DFT results

* Fe$_{13}$Co$_2$ in C2/m: r²SCAN, with independent particles Im(ñ) of the film at 193 nm 1.61, film n at 193 nm 0.82